Simulation summary

K₂RuMoO₆ in P4/mmm, neutral Hᵢ center, 30-atom host supercell by PBE -> largest shift of a host atom 0.143 Å
AlBNP in P3m1, neutral V_N center, (0001) biaxial strain ε = -1% (indexed on the ordered crystal's axes), 36 atoms per cell by PBE -> largest shift of a host atom 0.079 Å
alpha-SnO in P4/nmm, neutral Hᵢ center, 32-atom host supercell by PBE+D3(BJ) -> largest shift of a host atom 0.510 Å
HfSnGe2O8 in Cmm2, neutral H interstitial, 24-atom cell by r2SCAN -> largest shift of a host atom 0.307 Å